Compound  Symmetry  System  Theory  Remark  Result
MnCo2Al  Fm-3m  -0.8% biaxial strain in the (001) plane  MACE-MPA-0 (machine-learned potential)  -  lowest optical phonon at the zone centre (negative if imaginary) 221.0 cm⁻¹
AgCo₂Hf  P4/mmm  -  PBEsol  -  theoretical band gap 0.00 eV
ordered AlP₀.₇₅As₀.₂₅  Pmm2  -  GFN1-xTB (tight binding)  without LO-TO splitting  highest zone-center phonon frequency 397 cm-1
Zr4Ta3TiGe4  I-42m  -  PET-MAD-S 1.6 (machine-learned potential)  -  formation energy -0.73 eV/atom